Calculated properties

Formula, Symmetry, Functional, Elastic tensor component C33 [GPa], Elastic tensor component C44 [GPa], Direction-averaged ω_p [eV], "ħω_p,ab [eV]", Unscreened plasma frequency along c [eV], Mean ρ_0 × λ over crystal directions [10⁻¹⁶ Ω m²]
trigonal Ti2HfC3, P-3m1, PBEsol, 480.1, 195.0, 3.591, 3.512, 3.744, 24.19